Simulation summary

Calculations on the (100) perovskite sodium nickel trifluoride surface (outermost layer 2 F, subsurface Na) with r2SCAN+U yield a filled surface states above valence top of 0.26 eV, an empty surface states below conduction bottom of 0.50 eV and a tensile surface stress averaged over directions of -0.1 N/m.